monoclinic HfGeSi4N8 (Pm), [010] axis strained uniaxially by +1.5% | GGA-PBEsol | distance from hafnium to the furthest atom in its first coordination sphere 2.036 angstrom | average lateral strain -0.312 %